DFT results

## LiOH [P4/nmm, no. 129], Mn-on-Li substitution (Mn_Li), -1% (001) epitaxial strain, dopant fraction 1/8
HSE06 results
remark: doubtful: the moment doesn't fit the electron count, so bands are partly filled on this k-mesh
calculated widest gap near the Fermi level: 2.050 eV
calculated gap between filled and empty levels: 0.000 eV
net spin moment of the cell: 4.25 μB
largest spin moment on one atom: 4.097 μB

## PdAu, (11-20) film, about 7 Å thick ({110} on the underlying cubic axes), with Ag for the outermost Pd
PBE results
remark: doubtful
density of states within about 0.2 eV of the Fermi level: 0.398 states/eV per atom

## AlBN2 (010) surface [Cm, no. 8], 4.1 Å thin film
PBEsol results
electron affinity: 3.64 eV

## TiNbAl4 intermetallic [Amm2, no. 38], (010) surface plane, 7.8 Å thin film
revPBE results
remark: doubtful: it includes the strain energy of another functional's geometry
surface energy: 1.91 J/m²

## silver zinc germanide Ag3Zn3Ge2 [Pmm2, no. 25], neutral Ag vacancy defect (Vac_Ag) (site 1 of 2), 32-atom supercell
r2SCAN results
remark: doubtful
density of states within about 0.4 eV of the Fermi level: 0.275 states/eV per atom

## tetragonal SrC2 [I4/mmm], La substituting for Sr, 1 in 8
rVV10 results
remark: doubtful: the moment doesn't fit the electron count, so bands are partly filled on this k-mesh
net spin moment of the cell: 0.555 μB
largest spin moment on one atom: 0.034 μB

## TiAu2 intermetallic [I4/mmm, no. 139]
PBE results
magnetic moment: 0.14 μB per atom

## Hf3Zr2N5 [C2/m], Sn substituting for Zr, 1 in 6
PET-OMat-S (machine-learned potential) results
substitution energy: 6.06 eV